| formula | symmetry | method | remark | highest phonon wavenumber at q = 0 (without LO–TO splitting) [1/cm] |
|---|---|---|---|---|
| Sr3NiScO6 | C2/c | r2SCAN+U | without LO-TO splitting | 592 |
| CsSb2F7 | C2/c | r²SCAN | has imaginary modes; without LO-TO splitting | 584 |
| lithium hydrogen difluoride (LiHF2) | R-3m | r²SCAN | without LO-TO splitting | 1519 |
| K4Hf5O12 | P-3m1 | r²SCAN | without LO-TO splitting | 898 |
| BaSrMnSe3 | Pnma | r2SCAN+rVV10 | without LO-TO splitting | 250 |
| CuCrV4O12 | C2 | r2SCAN+U | without LO-TO splitting | 944 |
| BiCd2O2(AsO4) | Cmc21 | r²SCAN | without LO-TO splitting | 823 |
| Hg2Cd2ZnTe5 | I-4m2 | r2SCAN+rVV10 | without LO-TO splitting | 175 |
| vanadium(III) oxybromide (VOBr) | Pmmn | r2SCAN+U+rVV10 | without LO-TO splitting | 596 |
| C10H6CaN4O4 | I41/amd | r2SCAN+rVV10 | without LO-TO splitting | 3194 |
| palladium selenate (PdSeO4) | C2/c | r²SCAN | without LO-TO splitting | 852 |
| YSnF7 | P21/c | r²SCAN | without LO-TO splitting | 652 |